DFT results

HfZrO4 [Pc], Ga on Hf's site next to Ta on Hf's site, polar orthorhombic phase, Hf and Zr in alternate (001) planes, charge -2 / r2SCAN meta-GGA (remark: such values missed their lab check, which had only other elements) / initial-state Zr 3d binding-energy shift from the perfect crystal (one atom 2.8 Å from the defect's centre): -0.36 eV / initial-state Zr 3d binding-energy shift from the perfect crystal (one atom 3.0 Å from the defect's centre): -0.41 eV / initial-state Hf 4f binding-energy shift from the perfect crystal (one atom 4.2 Å from the defect's centre): -0.58 eV / initial-state Zr 3d binding-energy shift from the perfect crystal (one atom 4.8 Å from the defect's centre): -0.40 eV / initial-state Zr 3d binding-energy shift from the perfect crystal (one atom 5.1 Å from the defect's centre): -0.46 eV